Computed values

formula  space group  system  method  remark  E<sub>vac</sub> − E<sub>VBM</sub> [eV]  lab value
Ga<sub>2</sub>AlSb<sub>3</sub>(100) surface  Imm2, No. 44  8.7-Å-thick slab  rVV10  -  4.7  -
Y<sub>2</sub>O<sub>3</sub>(0001) surface  R-3c, No. 167  10.0-Å-thick slab  GGA-PBEsol  -  3.6  -
PbCdSSe(11-20) surface  P3m1, No. 156  4.1-Å-thick slab  rVV10  -  5.3  -
Ca<sub>2</sub>PbO<sub>4</sub>(010) surface  Pbam, No. 55  14.6-Å-thick slab  GGA-PBE  -  4.7  -
Sn<sub>2</sub>PtS<sub>2</sub>Se<sub>4</sub>  Cm, No. 8  nanosheet, 2L  rev-vdW-DF2  doubtful  5.9  -
InGaSSe  R3m, No. 160  nanosheet, 2L  HSE06@PBE  doubtful  6.6  -
K<sub>2</sub>Pb<sub>2</sub>PSb(11-20) surface  P3m1, No. 156  6.7-Å-thick slab  DFT-LDA  -  3.7  -
SrHBr  P4/nmm  (100) surface, 10.5 Å film  GGA-PBEsol  -  5.1  -
hexagonal ZnS(11-20) surface  -  5.7-Å-thick slab  PBE+D4  -  6.2  ZnS (phase not stated): ionisation energy 7.5 eV
In<sub>2</sub>GaP<sub>3</sub>(010) surface  Imm2, No. 44  12.1-Å-thick slab  GGA-PBEsol  -  5.1  -
Al<sub>3</sub>PAs<sub>2</sub>(11-20) surface  P3m1, No. 156  7.9-Å-thick slab  r²SCAN  -  5.8  -
In<sub>4</sub>GaAs<sub>5</sub>(11-20) surface  R3m, No. 160  4.2-Å-thick slab  GGA-PBEsol  -  5.2  -